First-principles data

Crystal, Symmetry, Case, Functional, Remark, Result
tetragonal RhNiSi4, P4/mmm, -, r2SCAN meta-GGA, doubtful, DOS near EF (about ±0.4 eV) 0.227 states/eV per atom
La2Au4ZnCd3, C222, -, DFT-LDA, -, DOS near EF (about ±0.4 eV) 0.531 states/eV per atom
monoclinic NbCa5O6, C2/m, "+2.4% uniaxial strain along [100], other dimensions held", optB86b-vdW, -, DOS near EF (about ±0.4 eV) 0.493 states/eV per atom
tetragonal AuLiAg6Pt4, I4/mmm, -, GGA-PBEsol, doubtful, DOS near EF (about ±0.4 eV) 0.479 states/eV per atom
tetragonal Ta2HfO4, I4_1/amd, -, DFT-LDA, doubtful, DOS near EF (about ±0.4 eV) 0.365 states/eV per atom
trigonal Ru9MoNb2, P-3m1, -, DFT-LDA, -, DOS near EF (about ±0.4 eV) 1.016 states/eV per atom
orthorhombic GaPt2Sc3, Immm, -, SOGGA, -, DOS near EF (about ±0.4 eV) 0.556 states/eV per atom
hexagonal Nb5TaTe6, P-62m, -, r2SCAN meta-GGA, -, "DOS near EF (about ±0.4 eV) 0.654 states/eV per atom; maximum phonon frequency at Γ (simulation cell) 231.9 cm⁻¹; energy of mixing ΔE_mix (reference states: NbTe and TaTe, both in space group P-6m2) -3.014 meV/atom"